Simulation summary

r2SCAN meta-GGA gives Ag at the bcc Mo Σ11 (113)[1-10] symmetric tilt boundary (Mo substitutional site, 2.3 Å off the boundary plane, 1 solute/0.99 nm²) (remark: this method missed its lab check) a segregation energy from a substitutional site in bulk Mo (negative if bound) of -0.60 eV.